First-principles data

SevenNet-0 (machine-learned potential) gives ordered Mg<sub>0.25</sub>Cd<sub>0.75</sub>O (space group Pmmm) a volume of 12.8 A^3/atom. DFT-PBEsol predicts that Gd<sub>3</sub>Pd<sub>3</sub>CdSn<sub>2</sub> (space group Amm2) has a DOS within ~0.4 eV of E<sub>F</sub> of 0.744 states/eV per atom, a spin polarisation near the Fermi level of -20.24 % and a largest local magnetic moment (spin contribution) of 7.010 μB.